Computed values

cesium phosphide (Cs₂P₃) (No. 69) by r2SCAN+rVV10 => energy offset between the first and second valence bands 0.55 eV